{"compound": "B5N4As", "space_group": "Imm2", "method": "PBEsol", "N(E) within ~0.2 eV of EF [states/eV per atom]": 0.050}
{"compound": "silver indium bismuth antimonide Ag₆In₂BiSb", "space_group": "P6̄m2, no. 187", "method": "LDA", "N(E) within ~0.2 eV of EF [states/eV per atom]": 0.413}